## Ga3Pt4Zn5 in #215
DFT (r2SCAN) results
average volume per atom: 17.2 A^3/atom

## Mo2NbO6 in #136
DFT (PBEsol) results
average volume per atom: 11.2 A^3/atom